{"compound": "gas-phase reaction Cr(CO)5(PF3) → Cr(CO)4(PF3) + CO", "method": "ωB97M-V//PBE0-D3(BJ)", "remark": "this method missed its lab check", "ΔH_diss(298 K) of the bond [kJ mol⁻¹]": 167.4, "ΔrG (298 K, 1 bar) [kJ mol⁻¹]": 122, "ΔrG (500 K, 1 bar) [kJ mol⁻¹]": 90, "ΔrG (700 K, 1 bar) [kJ mol⁻¹]": 58}